{"compound": "NO adsorbed on Co/Si-terminated CoSi2(110)", "system": "1.21 nm² cell", "method": "rev-vdW-DF2", "Φ at 0.8 adsorbates per nm² [eV]": 5.07, "mean net charge per adsorbate from Bader analysis, coverage 0.8 per nm² [e]": -0.27, "Φ at 3.3 adsorbates per nm² [eV]": 5.02, "mean net charge per adsorbate from Bader analysis, coverage 3.3 per nm² [e]": -0.28, "Φ at 4.9 adsorbates per nm² [eV]": 5.07, "mean net charge per adsorbate from Bader analysis, coverage 4.9 per nm² [e]": -0.52}
{"compound": "F adsorbed on clean Mo(100), coverage 1.3 nm⁻²", "system": "0.79 nm² cell", "method": "r2SCAN+rVV10", "remark": "a rebuilt layer, which a real surface needn't reach; r2SCAN+rVV10's magnetism here may be an artefact; this method missed its lab check on level shifts", "φ [eV]": 4.31, "modification-induced work function change, ΔΦ [eV]": 0.16}
{"compound": "an adlayer of CH3 on Mo/Si-terminated tetragonal MoSi2(110)", "system": "1.25 nm² cell", "method": "rev-vdW-DF2", "Φ at 0.8 adsorbates per nm² [eV]": 4.28, "mean net charge per adsorbate from Bader analysis, coverage 0.8 per nm² [e]": -0.67, "Φ at 5.6 adsorbates per nm² [eV]": 4.78, "mean net charge per adsorbate from Bader analysis, coverage 5.6 per nm² [e]": -0.46, "Φ at 7.2 adsorbates per nm² [eV]": 4.59, "mean net charge per adsorbate from Bader analysis, coverage 7.2 per nm² [e]": -0.54}
{"compound": "titanium mononitride", "space_group": "Fm-3m", "system": "unsupported (100) film with a thickness of 0.64 nm, made, 3 atomic layers, with 5.6 Cl atoms/nm² adsorbed in an ordered layer on the top face", "method": "RPBE on rescaled r2SCAN geometries", "remark": "this method missed its lab check on elements' work functions", "(Φ_top + Φ_bottom)/2 [eV]": 4.18}
{"compound": "nickel disilicide", "space_group": "Fm-3m", "system": "unsupported (111) film with a thickness of 0.62 nm, made, 6 atomic layers, both faces Si-terminated and cut 0.78 Å above the next Ni layer, with 8 H atoms/nm² adsorbed in an ordered layer on the top face", "method": "RPBE on rescaled r2SCAN geometries", "remark": "this method missed its lab check on elements' work functions", "(Φ_top + Φ_bottom)/2 [eV]": 4.87}
{"compound": "NH2 adsorbed on Al-terminated γ-TiAl(110)", "system": "1.37 nm² cell", "method": "rev-vdW-DF2", "remark": "the surface itself rearranges; at best metastable in rev-vdW-DF2; lies above a mixture of thinner and denser layers in rev-vdW-DF2; may be far too high, as forms that rebuild the surface were set aside", "Φ at 14.6 adsorbates per nm² [eV]": 2.21, "mean net charge per adsorbate from Bader analysis, coverage 14.6 per nm² [e]": -0.90}
{"compound": "rhodium aluminide", "space_group": "Pm-3m", "system": "unsupported nanowire of diameter 0.44 nm with its axis along [111], made, 6 atoms per repeat, as Al3Rh3", "method": "PBEsol on rescaled r2SCAN geometries", "remark": "this method missed its lab check on elements' work functions", "electron work function [eV]": 4.74}
{"compound": "an adlayer of atomic C on Ru(0001)", "system": "1.02 nm² cell", "method": "rev-vdW-DF2", "Φ at 1.0 adsorbates per nm² [eV]": 5.39, "mean net charge per adsorbate from Bader analysis, coverage 1.0 per nm² [e]": -0.63, "Φ at 3.9 adsorbates per nm² [eV]": 5.69, "mean net charge per adsorbate from Bader analysis, coverage 3.9 per nm² [e]": -0.61, "Φ at 5.9 adsorbates per nm² [eV]": 5.88, "mean net charge per adsorbate from Bader analysis, coverage 5.9 per nm² [e]": -0.56}
{"compound": "titanium disilicide", "space_group": "Fddd", "system": "unsupported (001) film with a thickness of 0.64 nm, made, with a the shortest axis and c the longest, 3 atomic layers, with 5.1 N atoms/nm² adsorbed in an ordered layer on the top face", "method": "PBEsol on rescaled r2SCAN geometries", "remark": "this method missed its lab check on elements' work functions", "(Φ_top + Φ_bottom)/2 [eV]": 4.08}
{"compound": "an adlayer of MeCp on Ir(111)", "system": "1.03 nm² cell", "method": "rev-vdW-DF2", "Φ at 1.0 adsorbates per nm² [eV]": 4.63, "mean net charge per adsorbate from Bader analysis, coverage 1.0 per nm² [e]": -0.08, "Φ at 1.9 adsorbates per nm² [eV]": 4.00, "mean net charge per adsorbate from Bader analysis, coverage 1.9 per nm² [e]": -0.19, "Φ at 2.9 adsorbates per nm² [eV]": 3.64, "mean net charge per adsorbate from Bader analysis, coverage 2.9 per nm² [e]": -0.28}
{"compound": "adsorbed Cl atoms on the Si-terminated RhSi(011) facet, MnP prototype, axis order b < a < c", "system": "1.58 nm² cell", "method": "rev-vdW-DF2", "Φ at 5.1 adsorbates per nm² [eV]": 5.99, "mean net charge per adsorbate from Bader analysis, coverage 5.1 per nm² [e]": -0.70, "Φ at 6.3 adsorbates per nm² [eV]": 6.02, "mean net charge per adsorbate from Bader analysis, coverage 6.3 per nm² [e]": -0.63, "Φ at 7.6 adsorbates per nm² [eV]": 6.03, "mean net charge per adsorbate from Bader analysis, coverage 7.6 per nm² [e]": -0.58}
{"compound": "an adlayer of iPr-amd on Cu(111)", "system": "1.41 nm² cell, iPr-amd: N,N'-diisopropylacetamidinate", "method": "rev-vdW-DF2", "Φ at 0.7 adsorbates per nm² [eV]": 4.15, "mean net charge per adsorbate from Bader analysis, coverage 0.7 per nm² [e]": -0.44, "Φ at 1.4 adsorbates per nm² [eV]": 3.68, "mean net charge per adsorbate from Bader analysis, coverage 1.4 per nm² [e]": -0.48, "Φ at 2.1 adsorbates per nm² [eV]": 3.30, "mean net charge per adsorbate from Bader analysis, coverage 2.1 per nm² [e]": -0.51}